DFT results

Formula; Symmetry; Case; Theory; Remark; E_surf [J/m^2]
Ca3AgSn3; C2/m; (20-1) surface; r2SCAN meta-GGA; -; 0.55
TlAlO3; P6_3/mmc; (21-30) surface; r2SCAN meta-GGA; -; 0.88
BaSrMgP2; Cmc2_1; (021) surface; r2SCAN+rVV10; may be polar; 0.86
TlCu2Se2; I4/mmm; (103) surface; r2SCAN meta-GGA; -; 0.29
GaAlSi2As2; P63mc; (11-21) surface; r2SCAN+rVV10; may be polar; 1.20
BiSb; R3m; (01-12) surface; r2SCAN+rVV10; -; 0.44
PaB12; Fm-3m; (100) surface; r2SCAN meta-GGA; -; 3.07
KAu; Fm-3m; (110) surface; r2SCAN+rVV10; -; 0.30
Zn2SnSiAs4; I-4; (101) surface; r2SCAN meta-GGA; may be polar; 0.84
Bi8Zr3Ti5O28; P1; (010) surface; r2SCAN meta-GGA; -; 0.81
MgAgP; F-43m; (111) surface; r2SCAN meta-GGA; may be polar; 0.69
FeNi2BeB2; Fmm2; (111) surface; r2SCAN meta-GGA; -; 2.31
AgIn2AlTe4; P3m1; (0001) surface; r2SCAN meta-GGA; -; 0.03
BaSr2PN; P6_3/mmc; (10-10) surface; r2SCAN meta-GGA; perhaps lowered by a distortion; 1.09
Ti6Ru5OsP6; Amm2; (101) surface; r2SCAN+rVV10; -; 2.05
Tl2ZrSe3; P2_1/m; (001) surface; r2SCAN meta-GGA; -; 0.11